Computed values

crystal, space group, functional, ΔE (vs. C2221 phase) [meV atom⁻¹]
silicon dioxide (SiO2), #180, DFT (r2SCAN), 1.73